Computed values

At the HSE06 level, nitrogen replacing oxygen next to strontium replacing lanthanum in A-lanthanum oxide (charge +3, spin 1/2, on the O site with 4 La at a mean 2.39 Å, about C1 symmetry, nucleus: Sr with 7 O at 2.42 to 2.86 Å and 1 N at 2.66 Å, part of the defect, 2.66 Å from the atom with the most spin) (remark: the sign means little, as η is near 1) shows a ⁸⁷Sr QCC (eQV_zz/h) of 25.4 MHz and a nuclear quadrupole coupling asymmetry η of 0.90.
According to DD-PBE0 on HSE06 geometries, carbon replacing oxygen next to strontium replacing hafnium in baddeleyite-type hafnium oxide (charge -1, spin 1/2, on the O site with 3 Hf at a mean 2.08 Å, about C1 symmetry, nucleus: Sr with 6 O at 2.27 to 2.48 Å, part of the defect, 2.86 Å from the atom with the most spin) has a ⁸⁷Sr QCC (eQV_zz/h) of 70.1 MHz and a site spin magnetisation (Voronoi-cell integration) of 0.003 electrons.
At the PBEsol on HSE06 geometries level, cadmium replacing titanium in antiferrodistortive strontium titanate (charge -1, spin 1/2, about C1 symmetry, nucleus: Sr with 11 O at 2.45 to 2.96 Å, 2.81 Å from the atom with the most spin) (remark: this charge is never the stable one; some of the distortion may be the host's own) shows a ⁸⁷Sr QCC (eQV_zz/h) of -32.6 MHz and a site spin magnetisation (Voronoi-cell integration) of -0.003 electrons.